r²SCAN+rVV10 gives a surface Si atom (bonded to 4 Si; 1.8 Å below the surface's top heavy atom; one of 9 alike) of bare Si(111), with adatoms and rest atoms (2×2) (remark: the real surface's full reconstruction is left out) a smallest bond length d(Si–Si) of 2.35 Å and a longest Si–Si bond of 2.41 Å.